{"formula": "Ti2IrGe2", "sg": "P4/mnc", "case": "neutral H interstitial (H_i), 40 atoms per supercell, pure elements as reference", "xc": "SCAN+rVV10", "remark": "doubtful: it includes the strain energy of another functional's geometry", "defect formation enthalpy ΔHf [eV]": 0.08}